crystal	case	functional	remark	trap energy above the o-Hf0.5Zr0.5O2 valence band maximum, +3/+1 transition [eV]
an O vacancy with added H near the interface of orthorhombic Hf0.5Zr0.5O2(100) on amorphous SiO2	0.7 Å into the orthorhombic Hf0.5Zr0.5O2 from interface 1	TASK	one site in one model; the passivant doesn't stay bonded at the defect; includes a wider rearrangement of the stack; its depth differs with its charge; the same calculation in HSE06 missed its lab check	2.77